an O vacancy near the interface of orthorhombic HfO2(100) on amorphous Al2O3 (3-coordinated site (all Al) in amorphous Al2O3, 1.3 Å away from interface 1) was studied in TASK (remark: one site in one model; shallow levels aren't counted; includes a wider rearrangement of the stack; a lower structure may be missing), where its favoured charge state with the Fermi level at the valence band edge of orthorhombic HfO2 equals 2 e and its q_stable at EF = E_CBM of orthorhombic HfO2 equals 0.00 e.
an In vacancy near the interface of pseudomorphic In0.5Ga0.5As on InP(001) (3.7 Å into the InP from interface 1, at a site bonded to 4 P, Fermi level at the VBM of In0.5Ga0.5As, against tetragonal In) was studied in HISS (remark: one site in one model; the defect moves or rebonds away from this site; a hybrid's energy for a metal is a doubtful reference; not checked against measurements), where its ΔEf, charge state +1 equals 3.58 eV and its ΔEf, charge state 0 equals 4.49 eV.
Within HSE06 on r2SCAN geometries, Zn2SnO4 (P4122) with W on 12.5% of the Zn sites (3.1×10²¹ cm⁻³) (periodic array of neutral dopants, site beside 6 O, at the undoped r2SCAN lattice, site symmetry 2, no spin-orbit coupling) (remark: not checked against measurements; unreliable, as the coarse k-mesh may polarize the carriers falsely) is found to have a total magnetization per dopant atom of 2.98 μB, an on-site magnetic moment of tungsten of 2.33 μB and a magnetic moment on the atoms neighboring W of 0.12 μB.
Within r2SCAN with a full core hole, an O atom (neighbours Ga at 1.85 Å (which has 4 O), Zn at 1.91 Å (4 O), In at 2.16 Å (5 O); 1.68 Å from the defect) at an O vacancy (charge +2; the missing O was bonded to 1 In, 1 Ga and 2 Zn; nearest metals Zn at 1.9 Å, Ga at 2.0 Å, Zn at 2.4 Å, In at 2.5 Å and Ga at 3.2 Å) in amorphous InGaZnO4 (remark: such values missed their lab check; a learned potential made the glass) is found to have a change in oxygen K-edge X-ray absorption onset energy from that of the same atom without the defect of 0.89 eV and an O K-edge XANES centroid shift (same atom, with defect minus without) of 0.42 eV.
A C atom (bonded to O and 2 C) of intact adsorbed hexafluoroacetylacetone (enol) on bare hexagonal La2O3(0001) (coverage 0.83 per nm²) was studied in r2SCAN ΔSCF on r2SCAN+rVV10 geometries (remark: not checked against measurements; a little less sure, as it converged slowly), where its C 1s core-electron binding energy (CEBE) shift relative to C attached to O and 2 C in hexafluoroacetylacetone vapor, with heavy neighbors 1.31, 1.36 and 1.52 Å away equals -2.75 eV and its final-state (screening) part of the C 1s shift (relative to C bonded to O and 2 C in gaseous Hhfac, 1.31, 1.36 and 1.52 Å from its heavy neighbours) equals -1.17 eV.
O_i near the a-HfO2/a-In3GaZn2O8 interface (5.1 Å deep in the a-HfO2 layer measured from interface 1, with bonds to 2 Hf and 1 O when charged 0, and to 3 Hf when charged -2) was studied in TASK (remark: one site in one model; includes a wider rearrangement of the stack; the same calculation in HSE06 missed its lab check), where its effective correlation energy U_eff at charge state -1 equals 0.05 eV.
Within PBEsol, the band of the bend of SiH bonded to two N and O (the higher in wavenumber of 2 such; one mode per cell) at the reacting site after the step O-SiMe3* + SiH(NMe2)3 → O-SiH(NMe2)2* + SiMe3(NMe2) (earlier: SiMe3(NMe2) binds at O-H and loses NMe2 as HNMe2) on hydroxylated α-cristobalite SiO2(101) (single silanols, 4.9 OH/nm²) (slab model with a cell area of 1.6 nm²) (remark: such values missed their lab check in r2SCAN+rVV10; the product may have lower forms) is found to have a harm. freq. of 837 cm-1.
an N vacancy with added H near the interface of Si3N4 on the polar faces of Al0.25Ga0.75N (site in Al0.25Ga0.75N, distance to interface 1 = 1.4 Å, Al0.25Ga0.75N(0001) metal face next to Si3N4) was studied in r2SCAN (remark: one site in one model; not checked against measurements), where its Eb (positive = bound) vs. H_i at 5.8 Å depth in Al0.25Ga0.75N, EF = E_CBM of Al0.25Ga0.75N equals 1.34 eV.
A self-supporting film (orientation (110), thickness 2.95 nm) of tungsten disilicide (space group #139) (13 atomic layers thick, [1-1-1] transport at 300 K, states projected onto atom-centered spheres) was studied in r2SCAN, where its ballistic conductance projected onto layer 7 from the top (W + Si), normalized to the total equals 3.0 %.
*SiH3I → *SiH3 + *I on the Co/Si-terminated CoSi2(110) facet was studied in harmonic transition-state theory on r2SCAN+rVV10//rev-vdW-DF2 (remark: the same calculation in rev-vdW-DF2 missed its lab check on barriers; it probably has a faster way to split), where its log10 of the forward rate constant in s⁻¹ at 200 °C equals 11.3, its log10 of the forward rate constant in s⁻¹ at 300 °C equals 11.5, its log10 of the forward rate constant in s⁻¹ at 400 °C equals 11.7, its base-10 logarithm of the per-site reverse rate constant in s⁻¹ at 300 °C and unit coverages equals 7.1 and its log₁₀ of the surface reaction probability per collision from the gas phase at 300 °C equals 0.0.
Ni(100) with adsorbed ZrCl4 and no other surface species or termination layer (molecular adsorption, coverage 1.04 nm⁻²) was studied in r2SCAN+rVV10, where its distortion energy of the surface on adsorption equals 0.56 eV, its deformation energy of the adsorbate equals 3.21 eV, its interaction energy of adsorbate and substrate frozen in their adsorbed geometries equals -7.18 eV, its nonlocal dispersion component of E_ads equals -0.83 eV, its adsorption ΔZPE equals 0.01 eV and its highest adsorbate harmonic frequency equals 331 cm-1.
Within ωB97M-V/C-PCM//B3LYP-D4, Hf-O scission by HO2⁻(aq) (no O-O scission in the anion, HfO2 modeled as the cluster Hf(OH)3-OHf(OH)3) (3 extra explicit H2O, [etchant] = 1 M, incoming ligand coordinates to the metal first) (remark: this method missed its lab check; includes the metal's uptake of water; the metal may hold too few waters; forms with a further bridge, which can be much lower, were left out) is found to have a Gibbs energy ΔG at 25 °C of the third intermediate referenced to the separated reactants (uncleaved bond, new ligand other than water at the metal centre) of -208.2 kJ/mol, a Gibbs free energy of the fourth transition state (Hf-O bond cleavage) relative to the separated reactants at 25 °C of -161.9 kJ/mol and a G(product complex) − G(separated reactants) at 25 °C of -179.4 kJ/mol.